Simulation summary

Q: What does PBE give for the (0 0 1) surface of Si (silicon) (12.2-Å-thick slab passivated with hydrogen)?
A: The surface energy relative to the bulk and H2 molecules is 0.469 J/m².